compound, space group, theory, result
Ag5In2O6, P-31m, r2SCAN, Bader partial charge averaged over Ag sites 0.58 e; Bader partial charge averaged over In sites 1.97 e; Bader partial charge averaged over O sites -1.14 e
Cu6ScSi2, P4/mmm, r2SCAN, enthalpy of formation -0.3 eV atom⁻¹